Simulation summary

According to r²SCAN+rVV10, a surface Ge atom (bonded to 3 Si, and to C of the adsorbate; 0.5 Å below the adsorbate-free surface's top heavy atom) beside intact adsorbed RuCp2 on clean Si₀.₅Ge₀.₅(100)-p(2×2) with buckled dimers (θ = 0.82 nm⁻²) (remark: one random arrangement of the alloy; partly dissociated, with a bond stretched by over 18%) has a length of the shortest germanium–silicon bond of 2.37 Å, a length of the longest germanium–silicon bond of 2.43 Å and a Ge–C bond length to the adsorbate of 2.02 Å.